First-principles data

- tetragonal Hg3SnSe2Te2 [P4/mmm]: r²SCAN calculated band gap 0.00 eV
- monoclinic Mg2Ta2O7 (magnesium tantalum oxide) [C2/m], -1.5% uniaxial deformation along [100]: mBJ calculated band gap 5.21 eV